Crystal	Symmetry	System	Functional	Remark	Result
gaseous ZnHBr	-	name: bromohydridozinc	ωB97M-V//ωB97X-D3(BJ)	-	weight of Zn-centered 4s orbitals in the relaxed anion's excess-electron orbital 41 %; weight of H-centered 1s orbitals in the relaxed anion's excess-electron orbital 21 %; weight of Br-centered 4p orbitals in the relaxed anion's excess-electron orbital 9 %; fraction of the relaxed anion's excess-electron orbital outside the occupied free-atom shells 27 %; rms radius of the added electron's orbital at the anion equilibrium geometry 2.2 Å
CF₃⁺ + CF₃ + 2e⁻ channel in electron ionization of gaseous C₂F₆	-	parent molecule: hexafluoroethane	r2SCAN-D4//ωB97X-D3(BJ)	-	thermochemical threshold Eth(0 K) 12.91 eV
HfC	#225	Cu solute, rich limits set by the pure elements or spontaneous vacancies, ignoring other compounds	RPBE on r2SCAN geometries	not checked against measurements	Hf-rich equilibrium activation enthalpy of interstitial diffusion, with its most stable site as the zero of energy 4.70 eV; C-rich equilibrium activation enthalpy of interstitial diffusion, with its most stable site as the zero of energy 3.58 eV
substitution of H₂O in [Co(H₂O)₆]²⁺ by F⁻ to give [CoF(H₂O)₅]⁺ in water	-	-	ωB97M-V/SMD//B3LYP-D4 with no outer waters	this method missed its lab check; the method's mean absolute error on like measurements is 8.1 log units	log10 of the stability constant at 25 °C 13.6; ΔrG⦵(25 °C) -77.8 kJ mol⁻¹
amorphous In-Ga oxide (In:Ga = 2:1)	-	O atom (bonded to 3 In; 3.98 Å from the defect) at interstitial H (charge +1; as a hydroxyl; nearest metals Ga at 2.5 Å, Ga at 2.6 Å, Ga at 2.6 Å, In at 2.8 Å and In at 2.9 Å)	DFT-r2SCAN	such values missed their lab check; a learned potential made the glass	¹⁷O quadrupole coupling constant (C_Q) 3.95 MHz; asymmetry parameter η of the electric field gradient tensor 0.36
α-PbO2-type TiO2 with 1 Zn for Ti and 1 W for Ti in 8 formula units	-	lowest arrangement found, stress-free, space group C2	HSE06 on r2SCAN+rVV10 geometries	not checked against measurements; the α-PbO2-type cell's phonons weren't tested	computed band gap 3.9 eV
isolated neutral Al–Te diatomic system	-	lowest electronic state found, relative to the separate atoms	scalar-relativistic MP2	not checked against measurements	pair potential V(r) at r = 1.2 Å 50.73 eV; pair potential V(r) at r = 1.3 Å 34.38 eV; pair potential V(r) at r = 1.4 Å 22.94 eV; pair potential V(r) at r = 1.5 Å 14.71 eV; pair potential V(r) at r = 1.6 Å 8.757 eV; pair potential V(r) at r = 1.8 Å 1.525 eV
HfCp2Me2 adsorbed on amorphous Si2N2O with 1.7 NH2, 3.4 OH and 3.4 NH per nm²	-	coverage 0.85 per nm², intact	r2SCAN+rVV10	one small patch, and a learned potential made the glass; the surface is metastable, as it has a lower form	net QTAIM charge of the adsorbate 0.01 e; vacuum level shift upon adsorption 0.13 eV
Ge-Si bond breaking by F⁻(aq) in SiGe modeled as a GeH(SiH₃)(OH)-SiH₃ cluster	-	3 further explicit waters, etchant at 1 mol/L, direct path with no adduct	ωB97M-V/SMD//B3LYP-D4	this method missed its lab check	E_elec(RC) rel. to isolated reactants -40.8 kJ mol⁻¹; ΔEel(INT, bond cleaved, new group on the central atom) vs. separated reactants 66.5 kJ mol⁻¹; ΔE(TS2, H transfer) relative to separated reactants 87.8 kJ mol⁻¹; Eel(product complex) − Eel(separated reactants) -37.3 kJ mol⁻¹
amorphous SiO₂ film surface with an areal OH density of 4.1/nm²	-	reaction Ru(dmbd)(CO)3 → Ru(dmbd)(CO)2* + CO (Ru(dmbd)(CO)3 = tricarbonyl(2,3-dimethylbutadiene)ruthenium) at a full inhibitor layer of (dimethylamino)trimethylsilane (bound by SiMe3(NMe2) + H* → SiC3H9* + C2H7N; 2.8 per nm²), less one molecule per cell,, 1.45 nm² cell	rev-vdW-DF2//r2SCAN+rVV10	not checked against measurements; from a constrained structure, not a true saddle; one patch of a glass that a learned potential made; the constraint may raise the top; the slab has a lower form; the true top may be higher	apparent barrier (transition state vs. separated reactants) 2.35 eV; activation barrier relative to the adsorbed state 2.92 eV
gaseous Cu(hfac)⁺	-	doublet, cation of: (hexafluoroacetylacetonato)copper	ωB97X-D3(BJ)	-	zero-point vibrational energy (ZPVE) 1.853 eV
CuAu-ordered Ga₀.₅Al₀.₅As	-	W incorporated on the Ga sublattice, an ordered alloy	DFT-HSE06	-	dNN(W–As) at q = +1 2.46 Å; W off-site displacement, q = +1 0.02 Å; dNN(W–As) at q = 0 2.44 Å; W off-site displacement, q = 0 0.03 Å; dNN(W–As) at q = -1 2.43 Å; W off-site displacement, q = -1 0.05 Å
amorphous Al₂O₃ film surface with an areal OH density of 7.2/nm²	-	MoO2Cl2 adsorbed on a full inhibitor layer of ethanol (bound by EtOH + OH* → C2H5O* + H2O; 5.4 per nm²), 1.11 nm² cell	rev-vdW-DF2//r2SCAN+rVV10	not checked against measurements; one patch of a glass that a learned potential made; the slab has a lower form	molecular adsorption energy (negative if bound) -0.65 eV
additional copper atom in the amorphous SiO₂ matrix	-	charge 0, mean over cells	DFT-r2SCAN	a learned potential made the glass	QTAIM charge of Cu at the start of migration 0.41 e; total magnetization at the starting point of the migration path 1 Bohr magnetons; shortest interatomic distance to Cu in the initial state of migration 1.92 Å; strain energy of the glass in the initial state of migration 3.70 eV
a 6-atom W cluster on Ti(0001)	-	-	DFT-PBEsol	the slab's magnetism may be an artefact; the same calculation in r2SCAN+rVV10 missed its lab check; reactions weren't searched for, so a lower one may exist	energy of the surface-bond-breaking configuration relative to the lowest-energy intact configuration -0.49 eV
gaseous MoCp2Me	-	name: bis(cyclopentadienyl)(methyl)molybdenum	ωB97X-D3(BJ)	-	Hirshfeld charge on Mo 0.41 e; Hirshfeld fragment charge of each Cp -0.09 e; methyl ligand Hirshfeld charge q(Me) -0.24 e; unpaired spin population on molybdenum from Hirshfeld analysis 0.79; Hirshfeld spin population on each cyclopentadienyl ligand 0.09; Hirshfeld spin on the Me ligand 0.03
interstitial O in a heterostructure of monoclinic HfO₂(010) between TiN(001) electrodes	-	9.4 Å from the electrode's outer plane at interface 1, in the monoclinic HfO2, 9.4×10¹³ per cm²	DFT-HSE06	one site in one model; the defect moves or rebonds away from this site; includes a wider rearrangement of the stack; a lone defect's would differ; only one void was searched; not checked against measurements	formation energy with EF at the electrode Fermi level, relative to O₂ molecules -4.90 eV
Si–N bond rupture upon HF attack on the silicon nitride model compound Si(NH₂)F₂-NHSiH₃ in aqueous media	-	3 further explicit waters, etchant at 1 mol/L, associative path	ωB97M-V/C-PCM//B3LYP-D4	this method missed its lab check	relative Gibbs energy of the pre-reactive complex (25 °C, separated reactants as zero) 30.9 kJ mol⁻¹; Gibbs free energy of the first transition state (Si-F bond formation and 4 H transfers) relative to the separated reactants at 25 °C 42.8 kJ mol⁻¹; free energy of intermediate 1 (adduct) at 25 °C with respect to the separated reactants -42.9 kJ mol⁻¹; Gibbs free energy of TS2 (Si–O bond formation) relative to the separated reactants at 25 °C -17.8 kJ mol⁻¹; relative free energy at 25 °C of the adduct formed as the second intermediate, with the sum of the isolated reactants set to zero -28.0 kJ mol⁻¹; Gibbs energy ΔG of transition state 3 (involving 3 hydrogen transfers) at 25 °C referenced to the reactants at infinite separation -7.3 kJ mol⁻¹
dissociation step [Ce(SO₄)(H₂O)₇]⁺ = [Ce(SO₄)(OH)(H₂O)₆] + H⁺ (aqueous)	-	ligand, in any protonation state: sulfate	r2SCAN-D4/SMD//B3LYP-D4 with no outer waters and a literature proton hydration energy	the same calculation in ωB97M-V/SMD missed its lab check; the method's mean absolute error on like measurements is 4.0 log units; Ce's f orbital was held fixed, which can move it by several kJ/mol	acid dissociation constant (pKa) at 25 °C 9.4
hydrogenated amorphous silicon carbonitride (SiCN:H) with 21% H (modelled as Si46N32C26H28)	-	one HCl molecule, at one cell's bottleneck, in a ring of 11 Si, 5 C and 6 N atoms, centred 1.77 Å from the nearest atom of the undisturbed glass, closest contact H to H 1.42 Å	transition-state theory on r2SCAN+rVV10	not checked against measurements; the glass is a bond-switching model; for the intact gas, which may also react with the glass; uncertain by an order of magnitude or more; a real film may be far more permeable	cell-specific log10 permeability (mol/(m s Pa), dilute gas, T = 200 °C) -24.6; cell-specific log10 permeability (mol/(m s Pa), dilute gas, T = 400 °C) -21.7
aluminum-doped HfO₂, antipolar orthorhombic phase (Pbca), 6.25% of cation sites doped, 1.56% of oxygen sites vacant as compensation	-	clamped to the polar phase's (001) plane at +1% biaxial strain, in its own lowest orientation, one quasi-random Hf30Al2O63 cell	HSE06 on r2SCAN+rVV10 geometries	not checked against measurements	computed band gap (counting any defect levels) 5.4 eV
short-circuited W/o-ZrO₂/W heterostructure (polar Pca2_1 phase, all layers (111)-oriented)	-	6 cation planes thick, bcc W strained to fit the film, abrupt single-domain model, polarization counted from cubic fluorite	PBEsol with a finer k-mesh on r2SCAN+rVV10 geometries	the same calculation in r2SCAN+rVV10 missed its lab check; the electrode is strained by up to 7.2%; includes any change in the interface's bonding	electron barrier change ΔΦn upon polarization switching (away from the electrode minus toward it) -0.15 eV
silicon-rich hydrogenated amorphous silicon nitride (SiN:H) with 13% H (modelled as Si52N56H16)	-	reaction Si-N + H2 → Si-H + H-N of one molecule with one Si-N bond, at one 1.79 Å bond picked as typical, with the attacked Si bonded to 1 H, 2 N and 1 Si, and the leaving N to 3 Si at angles of 108° and 115° to the bond	PBE0-D3(BJ) on r2SCAN+rVV10 geometries	not checked against measurements; the glass is a bond-switching model	pre-reaction complex (PRC) formation energy from the free gas molecule and the empty glass host 0.45 eV
gaseous As(CF3)3	-	name: tris(trifluoromethyl)arsine	ωB97M-V//ωB97X-D3(BJ)	-	rms radius of the added electron's orbital at the anion equilibrium geometry 1.9 Å